Simulation summary

When zinc-blende mercuric selenide (-2.4% biaxial strain in the (111) plane) is calculated with MACE-MPA-0 (machine-learned potential), the lowest optical-branch frequency at the BZ center (negative for an imaginary mode) is 110.7 cm⁻¹. We ran SevenNet-l3i5 (machine-learned potential) on orthorhombic Nb2WVO8 in Cmm2 and found that its lowest optical-branch frequency at the BZ center (negative for an imaginary mode) is 68.77 cm⁻¹.